First-principles data

With HSE06, we obtain for an O atom (bonded to 1 Si at 1.59 Å and 1 Hf at 2.01 Å with an angle of 142°; 1.3 Å from the defect's centre; 0.4 Å into the amorphous SiO2 from the interface) at an O vacancy (charge +2; 0.2 Å into the monoclinic HfO2 from the interface) in a stack of interface model of monoclinic HfO2(001) on a-SiO2 (remark: one small model of the interface; includes a wider rearrangement of the stack; atoms move off their sites; the defect has rebonded away from its first site; not converged with the cell's size) an O IAO charge (ground state) of -0.86 e.